Crystal	Symmetry	Case	Functional	Remark	Result
aluminum nitride (AlN)	-	Ca substituting for Al neighboring Zn substituting for Al (CaAl–ZnAl), charge -1, spin 1/2, about Cs symmetry, nucleus: N with 3 Al at 1.84 to 1.86 Å and 1 Zn at 1.99 Å, 3.08 Å from the atom with the most spin, mean of 2 alike	DD-PBE0 on HSE06 geometries	-	a_iso(¹⁴N) 1.66 MHz; axial part b of the ¹⁴N hyperfine interaction (A∥ = a_iso + 2b) 1.56 MHz; quadrupolar coupling constant C_Q for nitrogen-14 0.59 MHz; Voronoi atomic spin population ρ 0.026 electrons
beta-Ga2O3	C2/m	N on O's site next to interstitial Ga, charge +1, spin 1/2, on the O site with 3 Ga at a mean 1.87 Å, about Cs symmetry, nucleus: N with 4 Ga at 1.87 to 1.98 Å, part of the defect, 1.96 Å from the atom with the most spin	r2SCAN on HSE06 geometries	this charge is never the stable one; in a test radical the isotropic part was over 25% off the all-electron value	a_iso(¹⁴N) -0.54 MHz; axial part b of the ¹⁴N hyperfine interaction (A∥ = a_iso + 2b) 0.10 MHz
boron nitride	F$\bar{4}$3m, cubic	Zn-for-B substitution, charge 0, spin 1/2, about C3v symmetry, nucleus: N with 4 B at 1.56 to 1.57 Å, 2.38 Å from the atom with the most spin, mean of 3 alike	HSE06	-	a_iso(¹⁴N) 5.34 MHz; axial part b of the ¹⁴N hyperfine interaction (A∥ = a_iso + 2b) 3.45 MHz; quadrupolar coupling constant C_Q for nitrogen-14 0.38 MHz; η_Q 0.15; Voronoi atomic spin population ρ 0.053 electrons; net s-electron spin within the atom's projector augmented-wave sphere 0.003 electrons
gallium nitride (GaN)	-	Ca substituting for Ga neighboring Zn substituting for Ga (CaGa–ZnGa), charge -1, spin 1/2, about Cs symmetry, nucleus: N with 4 Ga at 1.93 to 1.96 Å, 2.9 Å from the atom with the most spin, mean of 2 alike	r2SCAN on HSE06 geometries	in a test radical the isotropic part was over 25% off the all-electron value	a_iso(¹⁴N) 3.91 MHz; axial part b of the ¹⁴N hyperfine interaction (A∥ = a_iso + 2b) 2.54 MHz
monoclinic zirconia	P21/c	N substituting for O neighboring N substituting for O (NO–NO), charge +1, spin 1/2, on the O site with 3 Zr at a mean 2.09 Å and the O site with 3 Zr at a mean 2.09 Å, about C1 symmetry, nucleus: N with 1 N at 1.35 Å and 2 Zr at 2.11 to 2.21 Å, part of the defect and with the most spin	r2SCAN on HSE06 geometries	in a test radical the isotropic part was over 25% off the all-electron value	a_iso(¹⁴N) 39.0 MHz; axial part b of the ¹⁴N hyperfine interaction (A∥ = a_iso + 2b) 29.0 MHz
sinoite (disilicon dinitride oxide)	-	C substituting for N neighboring an O-on-N antisite defect (CN–ON), charge +1, spin 1/2, about C1 symmetry, nucleus: N with 3 Si at 1.69 to 1.74 Å, 2.82 Å from the atom with the most spin	DD-PBE0 on HSE06 geometries	-	a_iso(¹⁴N) 7.53 MHz; axial part b of the ¹⁴N hyperfine interaction (A∥ = a_iso + 2b) 1.67 MHz; quadrupolar coupling constant C_Q for nitrogen-14 -2.19 MHz; Voronoi atomic spin population ρ 0.030 electrons
beta-silicon nitride	-	Pd substituting for Si (PdSi), charge -2, spin 1, about Cs symmetry, nucleus: N with 2 Si at 1.65 Å and 1 Pd at 2.06 Å, 2.06 Å from the atom with the most spin	DD-PBE0 on HSE06 geometries	-	a_iso(¹⁴N) 22.5 MHz; axial part b of the ¹⁴N hyperfine interaction (A∥ = a_iso + 2b) 4.41 MHz; quadrupolar coupling constant C_Q for nitrogen-14 -2.16 MHz; Voronoi atomic spin population ρ 0.176 electrons
o-hafnium oxide	Pca21	N substituting for O neighboring N substituting for O (NO–NO), charge +3, spin 1/2, on the O site with 3 Hf at a mean 2.10 Å and the O site with 4 Hf at a mean 2.18 Å, about C1 symmetry, nucleus: N with 1 N at 1.17 Å and 3 Hf at 2.24 to 2.70 Å, part of the defect and with the most spin	r2SCAN on HSE06 geometries	the electron may be partly the host's own; in a test radical the isotropic part was over 25% off the all-electron value	a_iso(¹⁴N) 19.5 MHz; axial part b of the ¹⁴N hyperfine interaction (A∥ = a_iso + 2b) 24.9 MHz
magnesium oxide (MgO)	-	B substituting for Mg neighboring N substituting for O (BMg–NO), charge -1, spin 1/2, about Cs symmetry, nucleus: N with 1 B at 1.42 Å and 5 Mg at 2.09 to 2.21 Å, part of the defect, 1.42 Å from the atom with the most spin	HSE06	this charge is never the stable one	a_iso(¹⁴N) 23.1 MHz; axial part b of the ¹⁴N hyperfine interaction (A∥ = a_iso + 2b) 3.18 MHz; quadrupolar coupling constant C_Q for nitrogen-14 -1.01 MHz; η_Q 0.08; Voronoi atomic spin population ρ 0.046 electrons; net s-electron spin within the atom's projector augmented-wave sphere 0.007 electrons